First-principles data

Formula & Symmetry & System & Functional & Remark & Result & experiment \\
\hline
indium(I) chloride (InCl) & Cmcm & neutral In vacancy, supercell of 24 atoms & PBEsol & - & calculated width of the largest electronic gap close to E_F 1.133 eV; calculated energy of the lowest unoccupied state relative to the highest occupied state 0.000 eV & - \\
PbTlPS4 & Pnma & As dopant on a P site, site fraction 1/4 & HSE06@PBE & doubtful & calculated width of the largest electronic gap close to E_F 2.223 eV & - \\
rock-salt lithium iodide & - & Br dopant on an I site, site fraction 1/16 & LDA & - & calculated width of the largest electronic gap close to E_F 4.167 eV; calculated energy of the lowest unoccupied state relative to the highest occupied state 4.167 eV & undoped LiI (rock salt, Fm-3m): band gap = 6.1 eV (mostly low-temperature values) \\
GeSi2N4 & I-42d & vanadium dopant on a Ge site, site fraction 1/4 & HSE06 & doubtful & calculated width of the largest electronic gap close to E_F 2.291 eV & - \\